Computed values

* orthorhombic CuGeO3 (#51), P_{Ge}, substituted fraction x = 1/6: r2SCAN+rVV10 (remark: not the ground state) total spin moment per cell 5 μB, highest spin moment of any atom 0.668 μB